DFT results

a free-standing (001) film of 2 cation layers cut from tetragonal (P42/nmc) HfO2, indexed on a 3.6 × 3.6 × 5.2 Å cell, in-plane lattice relaxed, with areas as cut, bare, held to its symmetry
functional: r2SCAN+rVV10
remark: the same calculation in HSE06 missed its lab check; keeps its phase only while its symmetry is held; the k-mesh can miss a band edge
bulk-referenced ionization potential (average of the two surfaces): 8.10 eV

vacuum-separated ZrO2 (110) slab containing 8 cation planes and constructed from the non-centrosymmetric orthorhombic structure (space group Pca2_1), polarization along c, H2O adsorbed on both sides, 2 per side per 37 Å² surface cell
functional: one-shot HSE06 on r2SCAN+rVV10 orbitals and geometries
remark: not checked against measurements; sensitive to the arrangement of H; the k-mesh can miss a band edge
mean IE of the two faces: 7.49 eV
electron affinity referenced to the mean vacuum level of the two surfaces: 1.71 eV
calculated VBM–CBM gap (counting any surface states): 5.78 eV

a free-standing (010) film of 2 cation layers cut from polar orthorhombic (Pca21) Hf0.5Zr0.5O2, polar axis c, Hf and Zr in alternate planes, bare
functional: HSE06 on r2SCAN+rVV10 geometries
remark: not checked against measurements; the film left that phase as it relaxed, and what it became depends on the search; the k-mesh can miss a band edge
mean IE of the two faces: 8.42 eV
electron affinity referenced to the mean vacuum level of the two surfaces: 3.36 eV
calculated VBM–CBM gap (counting any surface states): 5.06 eV